First-principles data

compound & system & method & remark & electron affinity (EA) [eV] \\
\hline
aurous bromide & sheet, strained +2% along both in-plane axes & r²SCAN & - & 3.06 \\
germanium carbide & sheet, uniaxial strain of -0.8% parallel to the shortest primitive vector & PBE+D3 & - & 2.41 \\
MoSTe & sheet & HSE & doubtful & 3.12 \\
indium(II) sulfide & sheet & WC & - & 4.49 \\
WSSe & sheet, uniaxial strain of +0.75% parallel to the shortest primitive vector & GGA-PBEsol & doubtful & 3.33 \\
PbSnO$_2$ (lead tin oxide) & sheet, uniaxial strain of -1.5% parallel to the shortest primitive vector & GGA-PBEsol & doubtful & 3.16 \\
GeBi$_2$Te$_4$ & sheet & GGA-PBE & - & 4.12 \\
WMoS$_4$ (tungsten molybdenum sulfide) & sheet, strained +0.75% along both in-plane axes & TPSS & - & 4.28 \\
germanium(II) selenide & sheet, strained -0.5% along both in-plane axes & HSE & doubtful & 3.06 \\
Sb2SeTe2 & sheet & HSE & doubtful & 4.53 \\
MoSeTe & sheet & DFT-LDA & doubtful & 5.02 \\
ZrTiS$_6$ (zirconium titanium sulfide) & sheet & HSE & doubtful & 4.88 \\